DFT results

Task: estimate the HSE06 ΔSCF on r²SCAN geometries result for an In atom (neighbours O at 2.01, 2.03, 2.17, 2.18 and 2.48 Å; nearest metal Ga at 3.03 Å) in InGaZnO4 (amorphous) (defect-free, quenched sample 4) (remark: not checked against measurements; a learned potential made the glass).
Answer: In 3d XPS binding energy shift vs. the mean over In atoms in the defect-free film -0.10 eV

Task: estimate the HSE result for wurtzite GaN co-doped with Be on 4.17% of cation sites and O on 4.17% of anion sites (stress-free, one quasi-random Ga46Be2N46O2 cell, single domain) (remark: not checked against measurements).
Answer: 33 component of the piezoelectric stress tensor e 0.83 C/m2, 31 component of the piezoelectric stress tensor e -0.31 C/m2, 15 component of the piezoelectric stress tensor e -0.22 C/m2 and effective piezoelectric stress coefficient e31,f of a clamped film -0.50 C/m2

Q: What does RPBE on rescaled r²SCAN geometries give for a freestanding [110]-oriented nanowire, 1.55 nm in diameter, of scandium trialuminide in Pm-3m (64 atoms per repeat, as Al48Sc16) (remark: not checked against measurements)?
A: The per-atom excess energy E_exc vs. bulk (0 K) is 0.358 eV per atom and the effective surface energy γ_eff at 0 K (excess energy per nominal area) is 1.27 J/m2.

Task: estimate the r²SCAN result for wurtzite Al0.75Sc0.25N alloyed with Y at 16.7% of the cation sites ((0001) film at +2% biaxial strain, one quasi-random Al28Sc12Y8N48 cell, lowest unconstrained path found for polarization reversal in 48 formula units) (remark: not checked against measurements).
Answer: energy barrier to polarisation reversal, ΔEb 36.7 meV per formula unit

Task: estimate the HSE06 on r²SCAN+rVV10 geometries result for SrTiO3 (perovskite, 4 f.u. cell, 1 Zr in place of Ti) ((110) film at +2% biaxial strain, space group P1) (remark: not checked against measurements; for one orientation of the dopants).
Answer: computed energy band gap 3.95 eV

Task: estimate the r²SCAN+rVV10 result for the reaction O-H* + Mo(NMe2)4 → O-Mo(NMe2)3* + HNMe2 (Mo(NMe2)4 = tetrakis(dimethylamido)molybdenum) on TiN(111) ending in a complete oxygen layer at the would-be nitrogen sites, with every third O atom bonded to H (0.93 nm² cell) (remark: this method missed its lab check on barriers; a lower, reacted state exists; from a constrained structure, not a true saddle).
Answer: ΔE‡ (from the adsorbed state) 0.08 eV

Q: What does rev-vdW-DF2 give for solid Ru(C5Me5)2 (molecular crystal, space group Cmce, 2 formula units per primitive cell, hypothetical packing copied from the Fe analogue) (remark: this method missed its lab check on differences between like compounds; probably too high, as the crystal has no thermal expansion or disorder)?
A: The molar entropy of sublimation at T = 298 K and p = 1 bar is 211 J/(mol K).

Q: What does HSE give for a Cd dopant on a C site in 4H-silicon carbide (on the 2b site with 4 Si neighbours at a mean 1.88 Å) (remark: a further charge may be stable)?
A: The maximum stable charge state, q_max is 4 e.

Task: estimate the r²SCAN result for a Ga atom (neighbours O at 1.85, 1.87, 1.93 and 1.96 Å; nearest metal Ga at 2.85 Å; 2.28 Å from the defect) at an O vacancy holding one H (charge 0; as H on metal; the missing O was bonded to 3 Ga; nearest metals Ga at 1.7 Å, Ga at 2.2 Å, Ga at 2.3 Å, Zn at 3.2 Å and Ga at 3.5 Å) in amorphous Ga-Zn-O with Ga:Zn = 5:1 (remark: not checked against measurements; a learned potential made the glass; this method's Ga and In couplings were 30 to 70% too small in two measured radicals; the isotropic part lacks core polarization; this form is never the stable one in HSE06).
Answer: isotropic hyperfine parameter for ⁶⁹Ga 295 MHz, gallium-69 principal hyperfine value of least magnitude 273 MHz, ⁶⁹Ga hyperfine tensor eigenvalue of second-largest magnitude 274 MHz and principal ⁶⁹Ga hyperfine coupling constant of largest magnitude 337 MHz

Q: What does scalar-relativistic r²SCAN give for an isolated neutral Br–Pd atom pair (lowest electronic state found, spin-unrestricted) (remark: spin-contaminated, so the true ground state's may differ)?
A: The net number of unpaired electrons at 0.35 Å is 1.

Task: estimate the HSE result for one F atom replacing one O atom in amorphous In-Zn oxide (In:Zn atomic ratio 1:5) (at an O site originally bonded to Zn at 1.98 Å, Zn at 2.01 Å, In at 2.16 Å, In at 2.23 Å) (remark: a learned potential made the glass; not checked against measurements; one site in one model).
Answer: reaction energy ΔE for V_O (charge 0) + ½F2 → filled site (charge +1) with EF at the conduction band minimum (negative if favourable) -4.64 eV and reaction energy ΔE for V_O (charge +2) + ½F2 → filled site (charge +1) with EF at the conduction band minimum (negative if favourable) -4.74 eV

Q: What does HSE give for V_O near the interface of orthorhombic Hf0.5Zr0.5O2 with its (100) face on amorphous SiO2 (5.0 Å into the amorphous SiO2 from interface 1, total charge 0, reaction: Si-Si + a free H atom → Si• + H-Si, or a bridge of H) (remark: one path at one site in one model; may include a change elsewhere in the stack; not checked against measurements)?
A: The forward barrier height is 0.05 eV, the ETS − EFS is 1.41 eV and the EFS − EIS is -1.36 eV.

Task: estimate the RPBE result for the (213) twin boundary in θ-CuAl2 (remark: not checked against measurements; sensitive to the k-points; may depend on the cell's size).
Answer: EGB 0.312 J/m2

Task: estimate the HSE06 ΔSCF result for an O atom (bonded to 2 Al at 1.69 to 1.74 Å with an angle of 130°; 3.0 Å from the defect's centre; 1.2 Å into the amorphous Al2O3 from the interface at the N face (000-1) of Al0.25Ga0.75N) at an O vacancy (charge +2; 3.9 Å into the amorphous Al2O3 from the interface at the N face (000-1) of Al0.25Ga0.75N) in a stack of Al2O3-covered Al0.25Ga0.75N(0001) (remark: atoms' shifts narrowly missed their lab check; one small model of the interface; the glass has partly ordered; includes a wider rearrangement of the stack; atoms move off their sites).
Answer: O 1s CLS vs. mean BE inside defect-free a-Al2O3 -0.72 eV

Task: estimate the r²SCAN+rVV10 result for the O adatom on free-standing monolayer GeSe (puckered) (remark: the carrier is lower when delocalised; the same atoms are lower as another defect; an unsure charge correction; such values missed their lab check).
Answer: (2+/0) defect level above the top of the valence band -0.50 eV, (2+/0) defect level below the bottom of the conduction band 2.11 eV and position of the +2/0 defect transition level relative to E_vac -5.49 eV

Task: estimate the r²SCAN result for silicon in Fd-3m (under a constant hydrostatic pressure of 8 GPa, in shear on (111) along [11-2], other stresses relaxed, stress and strain counted from the hydrostatic state).
Answer: strain perpendicular to the slip plane at a shear strain of 21% 0.0 %, strain perpendicular to the slip plane at a shear strain of 24.5% -0.2 %, strain perpendicular to the slip plane at a shear strain of 28% -0.5 %, strain perpendicular to the slip plane at a shear strain of 31.5% -0.8 % and strain perpendicular to the slip plane at a shear strain of 35% -1.2 %

Task: estimate the rev-vdW-DF2 result for the reaction Ru(dmbd)(CO)3(g) + 3 HCHO(g) → Ru(s) + CH3CCH(g) + 3 C2H4(g) + 3 CO2(g) (dmbd: 2,3-dimethylbutadiene) (remark: this method missed its lab check, putting depositions too far uphill).
Answer: electronic contribution to the reaction energy -0.37 eV, ΔG at 200 °C with each gas at 1 bar -2.35 eV, ΔG at 300 °C with each gas at 1 bar -2.76 eV and ΔG at 400 °C with each gas at 1 bar -3.15 eV

Q: What does B2GP-PLYP-D3(BJ)//ωB97X-D3(BJ) give for dissociative electron attachment to gas-phase SeO2Cl yielding Cl⁻ and SeO2 (remark: not checked against measurements)?
A: The Eth (thermochemical, 0 K) is -3.08 eV.

Q: What does PBEsol on HSE06 geometries give for a Sb dopant on a N site in β-silicon nitride (charge -1, spin 1/2, on the N site with 3 Si at a mean 1.74 Å, about Cs symmetry, nucleus: Si with 4 N at 1.68 to 1.75 Å, 3.1 Å from the atom with the most spin, mean of 2 alike) (remark: this charge is never the stable one; the isotropic part lacks core polarization)?
A: The ²⁹Si isotropic hyperfine coupling constant is -108 MHz and the anisotropic HF interaction constant b for ²⁹Si (defined by A∥ = a + 2b) is -5.43 MHz.

Q: What does ωB97X-D3(BJ) give for the gas-phase protolysis SiH3N(CH3)2 + N2H4 → SiH2(N(CH3)2)(NHNH2) + H2?
A: The length of the first reactant's silicon–hydrogen bond undergoing reaction is 1.49 angstrom, the Mayer bond order of the first reactant's reacting silicon–hydrogen bond is 0.95, the q_Hirshfeld(Si) in the first reactant is 0.34 e, the H–N interatomic distance for the bond undergoing reaction in the second reactant is 1.02 angstrom and the MBO of the reacting H–N bond in reactant 2 is 0.99.

Q: What does HSE06 ΔSCF on r²SCAN+rVV10 geometries give for a C atom (in a molecule with no bond to the surface; bonded to 3 H and C) of intact adsorbed BuOH on low-cristobalite SiO2 (101) facet terminated by single silanols at 4.9/nm² (coverage 0.61 per nm²) (remark: its lab check passed, but had no case like this)?
A: The binding energy Eb of the carbon 1s level with respect to the vacuum level of the surface without adsorbates (calibrated to one measured line) is 290.29 eV.

Task: estimate the r²SCAN result for an In atom (bonded to 5 O; 3.22 Å from the defect) at an O vacancy (charge 0; the missing O was bonded to 1 In, 2 Ga and 1 Zn; nearest metals Ga at 1.5 Å, In at 1.9 Å, Zn at 2.0 Å, Ga at 2.4 Å and In at 3.2 Å) in amorphous indium gallium zinc oxide with an atomic ratio of In:Ga:Zn = 2:1:3 (remark: such values missed their lab check, which had only other elements; a learned potential made the glass).
Answer: ¹¹⁵In NMR quadrupolar coupling parameter C_Q -274 MHz and electric-field-gradient (EFG) asymmetry η 0.68

Task: estimate the r²SCAN+rVV10 result for Mg-doped rutile TiO2 with 1 Mg replacing Ti and 1 O vacancy per 8 formula units (lowest arrangement found, (110) film at -2% biaxial strain, space group Cm) (remark: not checked against measurements; for one orientation of the dopants).
Answer: CN_eff(Ti) 5.4, maximum deviation of titanium from its ideal crystallographic position 0.43 angstrom and maximum deviation of oxygen from its ideal crystallographic position 0.17 angstrom

Task: estimate the GGA-PBEsol result for polar orthorhombic (Pca21) HfO2 with Te on 6.25% of the cation sites (stress-free, one quasi-random Hf30Te2O64 cell, uniform polarization reversal with the polar and spacer layers swapping roles) (remark: the same calculation in r2SCAN+rVV10 missed its lab check; real films switch at far lower fields).
Answer: Ec,int from the path's maximum slope, forward direction 15.3 MV/cm and intrinsic coercive field from the maximum slope of the switching path, backward 15.3 MV/cm